{"compound": "Hf2Al3C4", "space_group": "P63/mmc", "system": "on the lattice of Ti2Al3C4", "method": "PBE", "calculated energy gap [eV]": 0.0}
{"compound": "gray tin (tin)", "system": "at a pressure of 6 GPa", "method": "PBE", "calculated energy gap [eV]": 0.0, "experiment": "Sn (α, Fd-3m) at ambient pressure: band gap 0.0 eV (0 K)"}